r2SCAN ΔSCF on r2SCAN+rVV10 geometries run on clean Mo(110), surface Mo atom (bonded to H and 10 Mo; level with the adsorbate-free surface's top heavy atom; one of 6 alike) beside reacted PH3 (split into P (on Mo) and 3 × H (on Mo)), coverage 0.89 per nm² (remark: its lab check passed, but had no case like this; other products may be lower) finished: Mo 3d5/2 core-level binding energy (CLBE, Fermi-level reference, aligned to one measured peak) = 227.74 eV, Mo 3d5/2 chemical shift referenced to the substrate's own Mo 3d5/2 line = -0.16 eV, Mo 3d5/2 BE shift from the substrate line (initial-state part only) = -0.03 eV, final-state term of ΔEB(Mo 3d5/2) relative to the substrate peak = -0.13 eV